Compound; Symmetry; System; Method; Remark; Result
NiSi; Pnma; isolated 0.84 nm thick (001) slab, 12 atomic layers thick, terminated on each side by Si 0.59 Å above the next Ni plane before relaxation, ordered top-side Cl adsorption at 5.9×10¹⁴ atoms/cm²; PBEsol on rescaled r2SCAN geometries; this method missed its lab check on elements' work functions; WF (avg. of top and bottom faces) 4.82 eV
NiAl; Pm-3m; freestanding 0.86-nm-diameter nanowire oriented along the [110] direction, 20 atoms/cell, cell formula Al10Ni10; RPBE on rescaled r2SCAN geometries; this method missed its lab check on elements' work functions; electron work function 4.24 eV
Ru; P63/mmc; isolated 2.35 nm thick (10-10) slab, 20 atomic layers, Ru termination top and bottom, bulk-truncated d12 = 0.78 Å; RPBE on rescaled r2SCAN geometries; this method missed its lab check on elements' work functions; electron work function 4.59 eV
N-covered Cu(100) at a coverage of 3.9 N atoms/nm², starting from the clean surface; -; 1.01 nm² slab cell; rev-vdW-DF2//r2SCAN+rVV10; r2SCAN+rVV10 missed its lab check on level shifts; "E_vac − EF 4.93 eV; modification-induced work function change, ΔΦ 0.17 eV"
an adlayer of (CH3)3CN on Mo/Si-terminated tetragonal MoSi2(110); -; 1.61 nm² cell; rev-vdW-DF2; -; "Φ(θ = 2.5 nm⁻²) 3.21 eV; mean Bader charge per adsorbate at 2.5 per nm² -1.41 e; Φ(θ = 3.1 nm⁻²) 3.10 eV; mean Bader charge per adsorbate at 3.1 per nm² -1.41 e"
pseudomorphic Ti/TaC(100) with a clean substrate surface; -; 2 ML film; r2SCAN+rVV10; -; "work function, φ 3.34 eV; shortest bond from the contact layer to a substrate C atom 2.09 Å; size of the outermost atomic layer's Hirshfeld spin moment, per atom 0.00 μ_B; d-band center of the top layer relative to the Fermi level 1.04 eV"
overlayer of CH3CH(CH3)O on Al-terminated Al3Ti(110); -; slab cell with a surface area of 1.4 nm²; rev-vdW-DF2; "the surface itself rearranges; at best metastable in rev-vdW-DF2; may be far too high, as forms that rebuild the surface were set aside"; "Φ(θ = 7.1 nm⁻²) 2.85 eV; mean Bader charge per adsorbate at 7.1 per nm² -0.94 e"
single Al adatom on freestanding graphene with one C vacancy, lattice expanded 2% in both in-plane directions; -; adsorption geometry, 71-atom sheet under periodic boundary conditions; r2SCAN+rVV10; -; electron work function at the surface on the atom's side 4.59 eV
CoSi2; Fm-3m; free-standing 1.24 nm thick (100) film, 9 atomic layers, both faces Si-terminated, with 7.1 H atoms/nm² adsorbed in an ordered layer on the top face; r2SCAN; this method missed its lab check on elements' work functions; WF (avg. of top and bottom faces) 4.76 eV
one Sr atom on free-standing graphene with a six-atom hole (one ring) whose 6 rim atoms are replaced by N; -; where it lands, in a periodic sheet of 66 atoms; r2SCAN+rVV10; -; electron work function at the surface on the atom's side 3.75 eV
pseudomorphic Cu film on W(100); -; 2 ML film; r2SCAN+rVV10; the slab's magnetism may be an artefact; "work function, φ 3.67 eV; shortest bond from the contact layer to a substrate W atom 2.66 Å; average Bader charge of the first-layer atoms -0.23 e; size of the outermost atomic layer's Hirshfeld spin moment, per atom 0.00 μ_B; d-band center of the top layer relative to the Fermi level -2.46 eV"
H-covered Ir(100) at a coverage of 10.2 H atoms/nm², starting from the clean surface; -; 1.18 nm² slab cell; RPBE//r2SCAN+rVV10; r2SCAN+rVV10 missed its lab check on level shifts; "E_vac − EF 5.35 eV; modification-induced work function change, ΔΦ -0.05 eV"
single W adatom on freestanding graphene with one C vacancy, lattice expanded 6% in both in-plane directions; -; adsorption geometry, 71-atom sheet under periodic boundary conditions; r2SCAN+rVV10; -; electron work function at the surface on the atom's side 4.26 eV
adlayer of iPr-dad on Al/Co-terminated CoAl(110); -; 1.6 nm² cell, iPr-dad: 1,4-diisopropyl-1,4-diazabutadiene; rev-vdW-DF2; "at best metastable in rev-vdW-DF2; a forced packing, past saturation"; "Φ(θ = 3.1 nm⁻²) 3.35 eV; mean Bader charge per adsorbate at 3.1 per nm² -1.41 e"
CO/ZrSi2(021) adlayer (Si-terminated substrate, axes c < a < b); -; slab cell with a surface area of 0.92 nm²; rev-vdW-DF2; -; "Φ(θ = 8.7 nm⁻²) 5.50 eV; mean Bader charge per adsorbate at 8.7 per nm² -0.41 e; Φ(θ = 10.9 nm⁻²) 5.42 eV; mean Bader charge per adsorbate at 10.9 per nm² -0.45 e"
Cl/Rh(111) adlayer system with atomic Cl; -; slab cell with a surface area of 1.01 nm²; rev-vdW-DF2; -; "Φ(θ = 1.0 nm⁻²) 5.37 eV; mean Bader charge per adsorbate at 1.0 per nm² -0.36 e; Φ(θ = 3.0 nm⁻²) 5.26 eV; mean Bader charge per adsorbate at 3.0 per nm² -0.37 e; Φ(θ = 4.0 nm⁻²) 5.21 eV; mean Bader charge per adsorbate at 4.0 per nm² -0.37 e"
overlayer of CH3O on Al-terminated RuAl(100); -; slab cell with a surface area of 1.07 nm²; rev-vdW-DF2; the surface itself rearranges; "Φ(θ = 9.3 nm⁻²) 3.39 eV; mean Bader charge per adsorbate at 9.3 per nm² -0.88 e"
Si-terminated HfSi(210) (lattice parameters b < c < a) covered with atomic nitrogen; -; slab cell with a surface area of 1.07 nm²; rev-vdW-DF2; -; "Φ(θ = 7.5 nm⁻²) 5.52 eV; mean Bader charge per adsorbate at 7.5 per nm² -1.82 e"
pseudomorphic Rh film on Ta(100); -; 2 ML film; r2SCAN+rVV10; -; "work function, φ 4.70 eV; shortest bond from the contact layer to a substrate Ta atom 2.70 Å; average Bader charge of the first-layer atoms -0.65 e; size of the outermost atomic layer's Hirshfeld spin moment, per atom 0.00 μ_B; d-band center of the top layer relative to the Fermi level -1.62 eV"
bare Mo(110); -; inhibitor layer of thiophene (bound by thiophene → C4H4S*), 1.54 nm² cell, 0.7 molecules per nm²; r2SCAN+rVV10; -; work function φ 4.36 eV
CH3CH(CH3)O-covered Si/Ti-terminated C54-TiSi2(131) (a < b < c setting); -; slab cell with a surface area of 1.11 nm²; rev-vdW-DF2; a forced packing, past saturation; "Φ(θ = 6.3 nm⁻²) 3.11 eV; mean Bader charge per adsorbate at 6.3 per nm² -0.71 e"
pseudomorphic Rh on bare TiN(100); -; 3 monolayers; r2SCAN+rVV10; -; "work function, φ 4.39 eV; shortest bond from the contact layer to a substrate N atom 2.02 Å; average Bader charge of the first-layer atoms -0.21 e; size of the outermost atomic layer's Hirshfeld spin moment, per atom 1.54 μ_B; d-band center of the top layer relative to the Fermi level -1.83 eV"
Au; Fm-3m; freestanding 1.33-nm-diameter nanowire oriented along the [110] direction, 23 atoms per period; r2SCAN; this method missed its lab check on elements' work functions; electron work function 5.15 eV
pseudomorphic Ir on Pd(111); -; 2 monolayers; r2SCAN+rVV10; "the program warned about an electronic state; the slab's magnetism may be an artefact"; "work function, φ 5.63 eV; shortest bond from the contact layer to a substrate Pd atom 2.72 Å; average Bader charge of the first-layer atoms 0.06 e; size of the outermost atomic layer's Hirshfeld spin moment, per atom 0.06 μ_B; d-band center of the top layer relative to the Fermi level -2.36 eV"
pseudomorphic Fe on Mo(100); -; 1 monolayer; r2SCAN+rVV10; the slab's magnetism may be an artefact; "work function, φ 4.01 eV; shortest bond from the contact layer to a substrate Mo atom 2.61 Å; average Bader charge of the first-layer atoms 0.00 e; size of the outermost atomic layer's Hirshfeld spin moment, per atom 3.38 μ_B; d-band center of the top layer relative to the Fermi level -1.59 eV"
N-covered Al(111) at a coverage of 10.9 N atoms/nm², starting from the clean surface; -; 0.83 nm² slab cell; rev-vdW-DF2//r2SCAN+rVV10; "a rebuilt layer, which a real surface needn't reach; r2SCAN+rVV10 missed its lab check on level shifts"; "E_vac − EF 4.14 eV; modification-induced work function change, ΔΦ -0.10 eV"
atomic O adlayer on Al/Sc-terminated Al3Sc(111); -; slab cell with a surface area of 1.16 nm²; rev-vdW-DF2; lies above a mixture of thinner and denser layers in rev-vdW-DF2; "Φ(θ = 3.4 nm⁻²) 4.42 eV; mean Bader charge per adsorbate at 3.4 per nm² -1.66 e; Φ(θ = 6.9 nm⁻²) 4.53 eV; mean Bader charge per adsorbate at 6.9 per nm² -1.67 e; Φ(θ = 10.3 nm⁻²) 4.80 eV; mean Bader charge per adsorbate at 10.3 per nm² -1.65 e"
Pd2Si; P-62m; freestanding 0.56-nm-diameter nanowire oriented along the [0001] direction, 6 atoms/cell, cell formula Pd4Si2; r2SCAN; "this method missed its lab check on elements' work functions; partly reconstructed from the ideal cut; may not be converged in k-points"; electron work function 3.95 eV
Ag/1H-TaS2 free-standing monolayer with one S2 double vacancy, both S atoms of a column removed (one Ag atom); -; adsorption geometry, 46-atom sheet under periodic boundary conditions; rev-vdW-DF2; -; electron work function at the surface on the atom's side 5.74 eV
pseudomorphic Cu on Fe(100); -; 1 monolayer; r2SCAN+rVV10; -; "work function, φ 4.63 eV; shortest bond from the contact layer to a substrate Fe atom 2.48 Å; average Bader charge of the first-layer atoms -0.19 e; size of the outermost atomic layer's Hirshfeld spin moment, per atom 0.05 μ_B; d-band center of the top layer relative to the Fermi level -2.65 eV"
an adlayer of SiH3 on Si/Ti-terminated Ti5Si3(0001); -; 1.44 nm² cell; rev-vdW-DF2; the program warned about an electronic state; "Φ(θ = 0.7 nm⁻²) 4.55 eV; mean Bader charge per adsorbate at 0.7 per nm² -0.71 e; Φ(θ = 2.8 nm⁻²) 4.60 eV; mean Bader charge per adsorbate at 2.8 per nm² -0.64 e; Φ(θ = 3.5 nm⁻²) 4.61 eV; mean Bader charge per adsorbate at 3.5 per nm² -0.60 e"
SiF(ads) on δ-Ni2Si(100), Ni termination, axes chosen so that b < a < c; -; slab cell with a surface area of 1.05 nm²; rev-vdW-DF2; "the surface itself rearranges; at best metastable in rev-vdW-DF2"; "Φ(θ = 15.3 nm⁻²) 6.40 eV; mean Bader charge per adsorbate at 15.3 per nm² 0.23 e"